{"compound": "Mn6IrPd", "space_group": "P-6m2, hexagonal", "method": "LDA (VWN)", "near-Fermi-level density of states (DOS, window half-width ≈ 0.2 eV) [states/eV per atom]": 0.757}
{"compound": "Mn3GaN", "space_group": "Pm-3m, cubic", "method": "r2SCAN meta-GGA", "remark": "doubtful: it includes the strain energy of another functional's geometry", "formation energy [eV per atom]": -0.26}
{"compound": "Cd2ZnSeTe2", "space_group": "P3m1, trigonal", "method": "MS2", "remark": "doubtful: it includes the strain energy of another functional's geometry", "formation energy [eV per atom]": -0.43}
{"compound": "In6Se5S", "system": "sheet, -1.2% biaxial strain in its plane", "method": "GGA-PBEsol", "VBM depth below vacuum [eV]": 6.15}